Calculated properties

Compound, Case, Functional, Remark, Result
reaction Ru(C2H5)Cp(CO)2* → RuCp(CO)2* + C2H5* on Ru(0001) precovered with 5.0 O per nm², supercell area of 1.59 nm², harmonic transition-state theory on RPBE//rev-vdW-DF2, "may be too fast, as any rise to the separated fragments isn't counted; the reactant is unbound in this method, so this means little", log10 of the rate constant of the forward reaction in s⁻¹ at 200 °C 3.5; log10 of the rate constant of the forward reaction in s⁻¹ at 300 °C 5.1; log10 of the rate constant of the forward reaction in s⁻¹ at 400 °C 6.3
the reaction Si(CH3)(OH)* → CH3* + SiOH* on Mo(110), -, harmonic transition-state theory on optB88-vdW//rev-vdW-DF2, the same calculation in rev-vdW-DF2 missed its lab check on barriers, "log10 of the rate constant of the forward reaction in s⁻¹ at 200 °C 6.5; log10 of the rate constant of the forward reaction in s⁻¹ at 300 °C 7.6; log10 of the rate constant of the forward reaction in s⁻¹ at 400 °C 8.4; log10 of the reverse rate constant in s⁻¹ at 300 °C, per site at unit coverages 3.5"